| formula | case | theory | work function φ [eV] |
|---|---|---|---|
| Pd2AsTe | thin film exposing the (11-20) face, t ≈ 8 Å, outermost Te atoms replaced with Se | hybrid DFT (HSE06) | 5.1 |